{"compound": "CuI (110)", "system": "reaction Cu(PMe3)2* + I* → Cu vacancy + CuI(PMe3)2(g) at a top Cu atom (originally bonded to 3 I), 1.52 nm² surface cell", "method": "rev-vdW-DF2//r2SCAN+rVV10", "remark": "not checked against measurements; includes a rearrangement of the surface; the vacancy's form may be peculiar to r2SCAN+rVV10", "desorption energy of the etch product [eV]": 2.28}